Simulation summary

Crystal  Symmetry  Case  Theory  Remark  Result  expt.
TiN: the TiN(001) surface with 3 O added, structure b2c7fd  -  -  Ours   (PBEsol)  -  energy from the start -3.29 eV  -
Pb  Fm-3m  (100) surface  DFT (r2SCAN)  -  work function 3.90 eV  work function 4.01 eV ((100) face)
Sn2OIF  Cmme  -  r²SCAN+rVV10  -  magnetic moment 0.00 μB per atom  -
Cu1 Li2 O2  #71  -  DFT (r2SCAN)  -  largest atomic moment 0.63 μB  ordered moment 0.92 μB (for Cu, very low temperature)
B4 N4 Sr1 Te1  #11  (001) slab, same orientation, cut at a different position  r²SCAN+rVV10  -  surface energy 0.19 J/m²  -
CsCl-type LuPd  Pm-3m  (110) surface  DFT (PBE)  -  surface energy 1.07 J/m²  -
Al3 Cu1 Nd1  #107  -  DFT (r2SCAN)  4f levels left out  calculated band gap 0.00 eV  -
Si: the Si(001) surface with 1 B, 2 Cl and 1 H added, structure 203e79  -  -  Ours   (PBEsol)  -  energy from the start -1.20 eV  -
Ga1 Pd1 Y1  #62  -  DFT (r2SCAN)  -  density 7.49 g/cm³; energy above competing phases -44 meV/atom; cohesive energy 4.63 eV/atom; states at Fermi level 0.56 per eV per atom  -
Ir1 Ru3 Zr2  #194  -  DFT (r2SCAN)  -  formation energy -0.52 eV per atom  -
Mg4 Se1 Te3  #115  -  r²SCAN+rVV10  -  formation energy -1.12 eV per atom  -
Ir/BeTe(1 ML)/GaP(110)  -  -  Ours   (LDA)  -  electron barrier 1.22 eV; work of separation 2.04 J/m²; pinning slope S 0.29  -
Bi1 La1 Ni1  #129  -  r²SCAN+rVV10  -  magnetic moment 0.00 μB per atom  -
SiO2: α-quartz with 2 H added, in charge state +2, structure c0c22f  -  -  Ours   (PBEsol)  -  energy from the start -0.70 eV  -
Mo1 Pa2  #140  (001) slab  r²SCAN+rVV10  -  work function 3.70 eV  -
Cu1 Nb1 S2  #186  -  DFT (r2SCAN)  -  volume 16.4 Å³ per atom  -
As2 Ba1 O11 Ta2  #167  -  DFT (PBEsol)  -  formation energy -2.29 eV per atom  -
CaBiO2Br  Cmmm  -  DFT (PBEsol)  -  formation energy -1.98 eV per atom  -
Ba3Rh7B6  F222  -  DFT (r2SCAN)  -  density 8.13 g/cm³; energy above competing phases 32 meV/atom; cohesive energy 5.60 eV/atom; states at Fermi level 0.36 per eV per atom  -
Be-doped GaP (8×10¹⁶ cm⁻³) under +0.6% strain  -  -  VASP (PBEsol)  the next with an even envelope  splitting to the next level 31.3 meV  -
Sr2BiGaO6  I4/m  -  DFT (r2SCAN)  -  density 7.02 g/cm³; energy above competing phases 22 meV/atom; cohesive energy 4.76 eV/atom  -
N5 Ta4  #87  compare: mixture  LDA against the same mixture  -  energy in LDA above the mixture of its competing phases -18 meV per atom  -
Lu1 O6 Sb1 Sr2  #12  -  DFT (r2SCAN)  -  magnetic moment 0.00 μB per atom  -
U2RhHg2  I4/mmm  -  DFT (r2SCAN)  -  largest atomic moment 2.48 μB; magnetisation 0.00 T; size of the spin polarisation at Fermi level 0.0 %; lead of parallel spins over the best other order -14 meV per magnetic atom  -